crystal; symmetry; system; method; result; experimental value
Li3AcBi2; P-3m1, No. 164; -; r2SCAN+rVV10; "density-of-states mass of the electrons 0.88 mₑ; electron mass in the lightest direction 0.28 mₑ; electron mass in the heaviest direction 0.47 mₑ; electrons' distance to the next band at their edge 1.41 eV; density-of-states mass of the holes 0.88 mₑ; hole mass in the lightest direction 0.14 mₑ"; -
gallium(III) selenide (Ga2Se3); I-4m2, No. 119; -; r2SCAN+rVV10; "density 4.88 g/cm³; cohesive energy 3.40 eV/atom"; Ga2Se3 (phase not stated): cohesive energy 3.37 eV per atom (heats of formation)
Tl2SeBr4Cl2; I4/mmm; -; r2SCAN+rVV10; net magnetic moment 0.0 μB per atom; -
RbCu2Si; R-3m, No. 166; -; r2SCAN; "phonon-limited resistivity at 300 K along the best direction in r2SCAN 14.07 μΩ cm; ratio of the highest to the lowest resistivity by direction in r2SCAN 50.26; phonon-limited resistivity at 77 K by Ziman's formula in r2SCAN 4.09 μΩ cm; rise of the phonon-limited resistivity with temperature at 300 K in r2SCAN 0.35 % per K; Drude lifetime of the electrons at 300 K in r2SCAN 9.0 fs; plasma energy in r2SCAN 5.11 eV"; -
CsAgI2; Cmc21; -; r2SCAN; formation energy -1.1 eV per atom; -
Na5AgSb2S6; Pm, No. 6; -; HSE06; "calculated least direct gap 3.04 eV; density 3.13 g/cm³"; -
Ba2ZnTeO6; C2/m, No. 12; temperature: 300; Boltzmann equation in PET-MAD, on a structure that the potential relaxed and DFT didn't; "share of the lattice thermal conductivity that is tunnelling between modes at 300 K by the Boltzmann equation in a learned potential 41 %; share of the heat-carrying phonons' scattering that is by four-phonon collisions at 300 K by the Boltzmann equation in a learned potential 22 %; free path beyond which half of the heat is carried at 300 K by the Boltzmann equation in a learned potential 2.8 nm"; -
Na5NbO5; C2/c, No. 15; -; r2SCAN; mean electron effective mass 0.58 electron masses; -